First-principles data

According to MACE-MPA-0 (machine-learned potential), Pd2Co3 (space group P4/mmm) (remark: without LO-TO splitting) has a highest Γ-point phonon frequency of 213 cm-1.
According to r2SCAN+D3(BJ)-ATM, C12H12F4CuN2 (space group P-1) has a maximum local spin moment of 0.743 Bohr magnetons.
At the SOGGA level, Li3Ag2Au4 (space group C2/m) (remark: doubtful: it includes the strain energy of another functional's geometry) shows an E_form of -0.30 eV atom⁻¹.
According to HSE06+D3, C4H12F4O2Se2Sn2 (space group P-1) (-1.2% uniaxial strain along [100]) has a unit-cell edge length a of 5.789 Å, a b-axis lattice constant of 7.641 Å, a length of lattice vector c of 7.944 Å, a ρ of 2.948 g/cm^3, an average nearest-neighbor distance ⟨d_NN⟩ of 1.409 Å and a min. O–1NN distance of 1.712 Å.
According to DFT-r2SCAN, Ge3PO4F3 (space group R3) has a calculated direct gap E_g,dir of 4.953 eV.
At the PET-OMat-S (machine-learned potential) level, SnMg3SrN4 (space group Cm) shows a volume per atom of 14.5 Å³/atom.
At the HSE03 level, Pt5Cr (space group Pm) (uniaxially strained by -1.2% along [010]) shows a total magnetic moment per atom of 0.00 μB/atom.
According to rVV10, C18H12ClN3O3 (space group P-1) (remark: doubtful: the cell isn't fully relaxed) has an E_form of -0.17 eV atom⁻¹.
According to BLYP, Al6Rh2CuCo2Ru (space group Pmm2) has a calculated band gap of 0.00 eV.
According to DFT-r2SCAN, GaPd3 (space group P6_3/mmc) (lattice fixed to that of Pd3Al) has a D(E) averaged from about 0.2 eV below to about 0.2 eV above E_F of 0.781 states/eV per atom.
At the DFT-PBEsol level, Tl2Se5 (space group C2/m) shows an E_form of -0.15 eV atom⁻¹.
According to DFT-r2SCAN, Au4BaSb2 (space group R-3m) has a volume per atom of 24.7 Å³/atom.